{"formula": "NbTaW", "sg": "Imma", "xc": "HSE06", "DOS within ~0.2 eV of E_F [states/eV per atom]": 0.317}
{"formula": "MgSc3Pd2", "sg": "P4/mmm", "xc": "r2SCAN+SOC", "DOS within ~0.2 eV of E_F [states/eV per atom]": 0.717}
{"formula": "Pd4S", "sg": "P-42_1c", "case": "+2% uniaxial deformation along [110]", "xc": "r2SCAN+D3(BJ)", "DOS within ~0.2 eV of E_F [states/eV per atom]": 0.496, "elastic strain energy [meV per atom]": 2.269, "applied uniaxial stress (σ > 0 for tension) [GPa]": 2.497}
{"formula": "HfTiPt2W2", "sg": "Imm2", "xc": "HSE03", "DOS within ~0.2 eV of E_F [states/eV per atom]": 0.721, "modulus of rigidity (Hill average) [GPa]": 83.18, "VRH Young's modulus [GPa]": 222.2, "Poisson's ratio (Voigt–Reuss–Hill average)": 0.336, "longitudinal wave speed c_L in a polycrystal [km s⁻¹]": 4.597, "S-wave velocity of the polycrystalline material [km s⁻¹]": 2.287}
{"formula": "MgYAl", "sg": "P63/mmc", "xc": "r²SCAN", "DOS within ~0.2 eV of E_F [states/eV per atom]": 0.661}
{"formula": "NiAuIn", "sg": "F-43m", "xc": "optB88-vdW", "DOS within ~0.2 eV of E_F [states/eV per atom]": 0.568, "⟨v_F⟩ [10⁵ m/s]": 7.037}
{"formula": "CaZrIr", "sg": "P4/nmm", "xc": "SOGGA11", "DOS within ~0.2 eV of E_F [states/eV per atom]": 1.099}
{"formula": "TaPd", "sg": "P4/nmm", "case": "-3% (001) biaxial strain", "xc": "HSE06", "DOS within ~0.2 eV of E_F [states/eV per atom]": 0.345, "elastic strain energy [meV per atom]": 29.52, "average in-plane stress (σ_xx + σ_yy)/2 (tensile > 0) [GPa]": -9.305}
{"formula": "ZrMoCo4", "sg": "F-43m", "xc": "GGA-PBEsol", "DOS within ~0.2 eV of E_F [states/eV per atom]": 1.651, "orientationally averaged unscreened plasma frequency [eV]": 2.997, "product of resistivity and electron mean free path, averaged over directions [10⁻¹⁶ Ω m²]": 10.09}
{"formula": "WPt2Cu", "sg": "Pmmm", "xc": "r²SCAN", "DOS within ~0.2 eV of E_F [states/eV per atom]": 0.633, "⟨v_F⟩ [10⁵ m/s]": 4.915}
{"formula": "BaFeO3", "sg": "Pm-3m", "case": "-0.75% biaxial strain in the (001) plane", "xc": "GGA-PBEsol", "DOS within ~0.2 eV of E_F [states/eV per atom]": 0.227, "spin polarisation near the Fermi level [%]": -23.80, "largest atomic spin magnetic moment [Bohr magnetons]": 2.739, "elastic strain energy [meV per atom]": 1.240, "average in-plane stress (σ_xx + σ_yy)/2 (tensile > 0) [GPa]": -2.317}
{"formula": "Pt2CuSi", "sg": "P4/mmm", "case": "fixed Rh2CuSi cell", "xc": "rev-vdW-DF2", "DOS within ~0.2 eV of E_F [states/eV per atom]": 0.426, "⟨v_F⟩ [10⁵ m/s]": 5.833}